DFT results

At the HSE06 hybrid DFT level, the Ga$_{Mg}$–Na$_{Mg}$ center in MgO (charge -1, spin 1/2, about C2v symmetry, nucleus: Mg with 6 O at 2.07 to 2.14 Å, 4.15 Å from the atom with the most spin, mean of 2 alike) (remark: this charge is never the stable one; the isotropic part lacks core polarization) shows a principal value of A(²⁵Mg) with the lowest magnitude of -6.45 MHz, a principal value of A(²⁵Mg) with the second-largest magnitude of -6.45 MHz and a largest-magnitude ²⁵Mg A-tensor eigenvalue of -7.39 MHz.